Simulation summary

compound	space group	method	result
FrCm2Cl8	Cmmm, No. 65	r²SCAN+rVV10	Fermi-level density of states g(E_F) in the presence of SOC 0.04 per eV per atom
TlSc5S8	C2/m, No. 12	r²SCAN	formation enthalpy -2.01 eV per atom